First-principles data

With PET-OMAD-S (machine-learned potential), we obtain for Ag1 Cs1 O1 (space group I4/mmm) (keeping the CsAuO lattice) an elastic stiffness coefficient c44 of 6.69 GPa, a Poisson's ratio (Hill) of 0.307, a polycrystalline longitudinal elastic wave velocity vl of 2.819 km s⁻¹, a shear sound speed (polycrystalline) of 1.487 km s⁻¹ and a Debye temperature ΘD from the average sound velocity of 167.2 K.
Calculations on Co1 Ti1 (space group Pm-3m) with MEAM (force field) yield a volume of 12.5 Å³ per atom.